| formula | space group | case | functional | remark | result |
|---|---|---|---|---|---|
| Fe₃Ni₂Pt₄(100) slab | C2/m | thickness t = 11.8 Å | GGA-PBEsol | - | work function 4.71 eV |
| VCu4Ru4 | I4/mmm | - | MACE-MPA-0 (machine-learned potential) | - | cell volume per atom 12.9 Å^3/atom |
| IrNi₂Zn₃Zr₃(101̄0) slab | P6̄2m | thickness t = 18.3 Å | GGA-PBEsol | - | E_surf 2.19 J/m² |
| zirconium diselenide | P6₃mc | sheet, 3 monolayers | HSE06+D3 | - | energy of cleavage 0.24 J/m² |
| La₂MgPd₂ | P4/mbm | neutral v_La center, 30-atom simulation cell | SG4 | - | density of states within about 0.4 eV of the Fermi energy 0.679 states/eV per atom |
| thallium arsenic selenide | R3m | neutral Se_As center, 28-atom supercell, referenced to the pure elements | r²SCAN | - | formation energy E_f 1.38 eV |
| Ba₇Bi₂LaSe₄ | P1 | large pair separation | WC | doubtful: it includes the strain energy of another functional's geometry | pair association energy (negative favors association) -0.045 eV |
| CoPtGeSi | Pmc21 | Fe substituting for Co, 1 in 8 | GGA-PBEsol | - | density of states within about 0.4 eV of the Fermi energy 0.333 states/eV per atom |